Calculated properties

| crystal | symmetry | theory | mean atomic volume [Å3/atom] |
|---|---|---|---|
| HfO6Sr2Ti | Amm2 | SevenNet-l3i5 (machine-learned potential) | 13 |